Calculated properties

compound	space group	case	theory	remark	result
Ta2N	P-3m1	randomly placed O atoms on N sites, 6.1 per 100 lattice sites, or 18% of the N sites	PBEsol	a cell changed shape, which a film might not allow	volumetric mass density 15.9 g/cc; volume change relative to the perfect crystal with the same number of lattice sites (uncertainty at least 0.5 percentage points) -1.0 %
amorphous indium gallium zinc oxide with an atomic ratio of In:Ga:Zn = 1:2:1	-	Ga atom (neighbours O at 1.79, 1.81 and 1.86 Å; nearest metal Ga at 2.78 Å; 1.91 Å from the defect) at an O vacancy (charge +1; the missing O was bonded to 2 Ga and 1 Zn; nearest metals Ga at 1.9 Å, Zn at 1.9 Å, Ga at 1.9 Å, Ga at 3.1 Å and Ga at 3.3 Å)	LAK on r2SCAN geometries	a learned potential made the glass; the structure isn't a minimum in HSE06; this form is never the stable one in HSE06	s-channel spin population in the atom's projector augmented-wave sphere 0.026 electrons; p component of the local spin magnetization in the PAW sphere 0.045 electrons; d contribution to the atomic spin moment inside the PAW sphere 0.008 electrons
perovskite SrHfO3	-	(110) film at 0% biaxial strain, space group P-1	PBEsol	not checked against measurements	lowest optical phonon frequency ω(Γ) for the 20-atom cell with no LO-TO correction 84 cm⁻¹; highest zone-centre optical phonon frequency in the 20-atom cell without LO-TO splitting 810 cm⁻¹
gaseous OPh	-	name: phenoxyl radical	ωB97X-D3(BJ)	-	net atomic charge of oxygen in the Hirshfeld scheme -0.24 e; Hirshfeld charge on the C atom not bonded to H 0.08 e; lowest net Hirshfeld charge on any CH fragment 0.01 e; maximum Hirshfeld partial charge among the CH groups 0.05 e; Hirshfeld ρ_s(O) 0.36; Hirshfeld spin population on the C atom not bonded to H 0.02
Hf₀.₅Zr₀.₅O₂ (Pca2₁) doped with Ti at 6.25% of the cation sublattice	-	-1% biaxially strained (001) film, disorder represented by a single Hf₁₅Zr₁₅Ti₂O₆₄ SQS, concerted polarization flip via Pbcm as the oxygens pass between cations from one side of their plane to the other	HSE06 on r2SCAN+rVV10 geometries	not checked against measurements	activation barrier for ferroelectric switching 158.1 meV per formula unit
5-atom tantalum nucleus on the clean distorted cubic TaN(100) surface	-	-	PBEsol	a soft, vacancy-free slab, unlike the real crystal; the same calculation in r2SCAN+rVV10 missed its lab check; reactions weren't searched for, so a lower one may exist	energy of the configuration with broken surface bonds relative to the lowest-energy intact one -1.00 eV
Sr₂TiO₄ member of the Ruddlesden-Popper homologous series	-	(001) film at -3% biaxial strain, space group Cmce	r2SCAN+rVV10	not checked against measurements	O character of the VBM 0.96; Ti contribution to the conduction band minimum 0.95
C2_ads on tungsten (110)	-	-	r2SCAN+rVV10//rev-vdW-DF2	the same calculation in rev-vdW-DF2 missed its lab check	E_f (vs. CH₄(g), H₂(g)) 1.30 eV